Simulation summary

tetragonal K2BaPtO4 (I-4m2, No. 119), Bi-for-Pt substitution, 1 in 4 by GGA-PBEsol => density of states within about 0.4 eV of the Fermi level 0.806 states/eV per atom
Sc8C3Se3O (R-3m) by SCAN+rVV10 => density of states within about 0.4 eV of the Fermi level 0.356 states/eV per atom
delta-AuSn (P63/mmc), Ni substituting for Au, 1 in 16 by GGA-PBEsol (remark: doubtful) => density of states within about 0.4 eV of the Fermi level 0.324 states/eV per atom
monoclinic Sc8Ru2Al (Cm, No. 8), Y-for-Sc substitution (5-fold site), 1 in 24 by HSE => density of states within about 0.4 eV of the Fermi level 0.525 states/eV per atom
Ta2VPd9 (P4/mmm), neutral Ta vacancy, 24-atom cell by GGA-PBEsol (remark: not the ground state) => density of states within about 0.4 eV of the Fermi level 0.569 states/eV per atom, spin polarisation near the Fermi level 56.68 %, net spin moment of the cell 2.44 μB, largest spin moment on one atom 1.554 μB
tetragonal La2Cu3AuAs4 (P-4m2, No. 115), neutral La vacancy, 40-atom cell by HISS => density of states within about 0.4 eV of the Fermi level 0.175 states/eV per atom
trigonal Zr3Cr8Al (P3m1, No. 156), neutral Al-on-Cr antisite defect (site 1 of 4), 36-atom cell by LDA => density of states within about 0.4 eV of the Fermi level 1.057 states/eV per atom
cubic Pb2UCoO6 (Fm-3m, No. 225) by GGA-PBEsol (remark: doubtful) => density of states within about 0.4 eV of the Fermi level 0.595 states/eV per atom, spin polarisation near the Fermi level -43.23 %, largest spin moment on one atom 2.377 μB